* surface reaction Rh(C2H4)(PF3)2_ads → Rh(PF3)2_ads + C2H4_ads over Rh(111): rev-vdW-DF2 Rh-C distance in the transition state (breaking bond) 2.42 Å, magnitude of the transition state's imaginary frequency (rigid slab) 183 cm-1, net Bader charge on the adsorbate in the transition state -0.11 e, zero-point correction to the forward barrier -0.04 eV